Computed values

* Al2Y (I4/mmm): DFT-HSE06 volume 21.2 Å³ per atom
* triclinic Ag2 Ge1 Hg1 S1 Se2 Te1 (#1): HISS volume 26.8 Å³ per atom
* monoclinic ordered Sn$_{0.125}$Ge$_{0.125}$Si$_{0.75}$ (#6): DFT (LDA) lowest optical phonon at the zone centre (negative if imaginary) 52.24 cm⁻¹
* La2Bi (I4/mmm): DFT-HSE06 density of states within about 0.2 eV of the Fermi level 1.089 states/eV per atom
* monoclinic B1 Ba1 Bi1 O4 (#12): DFT-PBEsol lowest optical phonon at the zone centre (negative if imaginary) 45.93 cm⁻¹, mean electronic relative permittivity 4.298, long-wavelength refractive index (mean over directions) 2.073
* trigonal Al2 Ba3 Mo1 O9 (#164): DFT-r2SCAN mean electronic relative permittivity 4.694, long-wavelength refractive index (mean over directions) 2.167, birefringence (extraordinary less ordinary index) -0.006
* cubic antiperovskite Ca$_{3}$GeO (#221), uniaxially strained by +1.5% along [001], zero transverse strain: DFT-PBEsol (remark: without LO-TO splitting) highest zone-center phonon 343 cm⁻¹
* MgBeSn2P2As2 (P1): DFT-r2SCAN volume 23.5 Å³ per atom
* orthorhombic Ca5 Ge2 Mg1 O2 (#44): DFT-PBEsol volume 19.5 Å³ per atom
* Rb2HfCl2I4 (C2/m), -1% uniaxial strain along [100]: vdW-DF-cx volume 36.8 Å³ per atom
* tetragonal Ag2 Cu1 Sb1 Te4 (#121), uniaxially strained by +2% along [100], zero transverse strain: PET-OMAD-S (machine-learned potential) (remark: without LO-TO splitting) highest zone-center phonon 168 cm⁻¹
* KCs2BP2 (I4/mmm): PET-OMat-S (machine-learned potential) volume 40.5 Å³ per atom